Simulation summary

Crystal  Theory  Remark  Result
amorphous Si0.52Al0.48O1.56N0.14  r2SCAN+rVV10  a learned potential made the glass  density 2.730 g cm⁻³; Young's modulus 112.924 GPa; average cation coordination number 4.173; mean bond distance 1.724 Å; formation energy E_f -2.869 eV atom⁻¹
amorphous Sb16Te76Se8 (at.%)  r2SCAN+rVV10  a learned potential made the glass; this method failed its lab check; its conductivities tend to be low  κAF at 100 K 0.149 W/m-K; κAF at 150 K 0.155 W/m-K; κAF at 200 K 0.157 W/m-K; κAF at 250 K 0.158 W/m-K; κAF at 400 K 0.159 W/m-K; κAF at 500 K 0.159 W/m-K